Simulation summary

Compound & Space group & Case & Functional & Remark & Result \\
\hline
rutile GeO$_{2}$(100) surface & P4$_{2}$/mnm, no. 136 & - & r²SCAN+U & - & H$_{2}$O adsorption energy at a metal or metalloid cation site -1.23 eV; CO adsorption energy at a metal or metalloid cation site -0.35 eV; relative energy of adsorption ΔE$_{ad}$(CO) − ΔE$_{ad}$(H$_{2}$O) at a surface metal or metalloid ion 0.88 eV \\
FeNdO$_{3}$(121) surface & Pnma, no. 62 & on: cation & r²SCAN+U & with the H2O split & H$_{2}$O adsorption energy at a metal or metalloid cation site -1.63 eV; relative energy of adsorption ΔE$_{ad}$(CO) − ΔE$_{ad}$(H$_{2}$O) at a surface metal or metalloid ion 1.26 eV \\